First-principles data

## alpha-Al2O3 (R-3c), La on Al's site next to interstitial O, charge -1, spin 1/2, about C1 symmetry, nucleus: O with 3 Al at 1.80 to 1.99 Å and 1 O at 1.87 Å, part of the defect, 1.87 Å from the atom with the most spin
HSE06 results
remark: this charge is never the stable one
¹⁷O A-tensor eigenvalue of smallest magnitude: 10.7 MHz
¹⁷O HFC principal value A_ii (second largest in magnitude): 11.2 MHz
largest-magnitude principal value of the ¹⁷O hyperfine tensor: -223 MHz
core-polarization contribution to the ¹⁷O isotropic hyperfine coupling constant: 65.9 MHz

## beta-Ga2O3 (C2/m), Li on Ga's site next to a vacancy of O, charge +1, spin 1/2, on the Ga site with 4 O at a mean 1.84 Å and the O site with 3 Ga at a mean 1.91 Å, about C1 symmetry, nucleus: O with 1 Li at 1.87 Å and 2 Ga at 1.89 to 2.03 Å, with the most spin
HSE06 results
¹⁷O A-tensor eigenvalue of smallest magnitude: 68.1 MHz
¹⁷O HFC principal value A_ii (second largest in magnitude): 70.9 MHz
largest-magnitude principal value of the ¹⁷O hyperfine tensor: -308 MHz
core-polarization contribution to the ¹⁷O isotropic hyperfine coupling constant: 107 MHz

## monoclinic HfO2 (P21/c), S on O's site next to a vacancy of Hf, charge -1, spin 1/2, on the O site with 3 Hf at a mean 2.08 Å, about C1 symmetry, nucleus: O with 2 Hf at 1.96 to 1.98 Å, 2.37 Å from the atom with the most spin
HSE06 results
remark: this charge is never the stable one
¹⁷O A-tensor eigenvalue of smallest magnitude: -47.1 MHz
¹⁷O HFC principal value A_ii (second largest in magnitude): -48.2 MHz
largest-magnitude principal value of the ¹⁷O hyperfine tensor: -138 MHz
core-polarization contribution to the ¹⁷O isotropic hyperfine coupling constant: 25.2 MHz

## hafnon (HfSiO4), F incorporated on the O sublattice next to P incorporated on the Si sublattice (F_O–P_Si), charge -1, spin 1/2, about C1 symmetry, nucleus: O with 1 P at 1.70 Å and 2 Hf at 2.11 to 2.16 Å, 1.7 Å from the atom with the most spin
HSE06 results
remark: this charge is never the stable one
¹⁷O A-tensor eigenvalue of smallest magnitude: -55.0 MHz
¹⁷O HFC principal value A_ii (second largest in magnitude): -56.3 MHz
largest-magnitude principal value of the ¹⁷O hyperfine tensor: -112 MHz
core-polarization contribution to the ¹⁷O isotropic hyperfine coupling constant: 14.1 MHz

## MgO (Fm-3m), Nb incorporated on the Mg sublattice (Nb_Mg), charge 0, spin 3/2, about Oh symmetry, nucleus: O with 5 Mg at 2.02 to 2.12 Å and 1 Nb at 2.21 Å, 2.21 Å from the atom with the most spin, mean of 6 alike
HSE06 results
¹⁷O A-tensor eigenvalue of smallest magnitude: -1.99 MHz
¹⁷O HFC principal value A_ii (second largest in magnitude): -1.99 MHz
largest-magnitude principal value of the ¹⁷O hyperfine tensor: 4.26 MHz
core-polarization contribution to the ¹⁷O isotropic hyperfine coupling constant: 2.09 MHz

## monoclinic ZrO2, Ni incorporated on the Zr sublattice (Ni_Zr), charge -1, spin 1/2, about C1 symmetry, nucleus: O with 1 Ni at 1.86 Å and 2 Zr at 2.07 to 2.08 Å, 1.86 Å from the atom with the most spin
HSE06 results
¹⁷O A-tensor eigenvalue of smallest magnitude: 12.3 MHz
¹⁷O HFC principal value A_ii (second largest in magnitude): -14.1 MHz
largest-magnitude principal value of the ¹⁷O hyperfine tensor: -14.4 MHz
core-polarization contribution to the ¹⁷O isotropic hyperfine coupling constant: -9.20 MHz

## cubic Y2O3, interstitial H next to interstitial H (H_i–H_i), charge +1, spin 1/2, about C1 symmetry, nucleus: O with 4 Y at 2.26 to 2.33 Å and 1 H at 2.33 Å, 2.33 Å from the atom with the most spin
HSE06 results
remark: this charge is never the stable one
¹⁷O A-tensor eigenvalue of smallest magnitude: -8.49 MHz
¹⁷O HFC principal value A_ii (second largest in magnitude): -8.67 MHz
largest-magnitude principal value of the ¹⁷O hyperfine tensor: -58.0 MHz
core-polarization contribution to the ¹⁷O isotropic hyperfine coupling constant: 14.0 MHz

## HfZrO4 (Pc), W on Hf's site, polar orthorhombic phase, Hf and Zr in alternate (001) planes, charge +1, spin 1/2, about C1 symmetry, nucleus: O with 1 W at 2.00 Å, 2 Zr at 2.16 to 2.27 Å and 1 Hf at 2.37 Å, 2.0 Å from the atom with the most spin
HSE06 results
¹⁷O A-tensor eigenvalue of smallest magnitude: 4.78 MHz
¹⁷O HFC principal value A_ii (second largest in magnitude): -6.48 MHz
largest-magnitude principal value of the ¹⁷O hyperfine tensor: 7.73 MHz
core-polarization contribution to the ¹⁷O isotropic hyperfine coupling constant: 0.63 MHz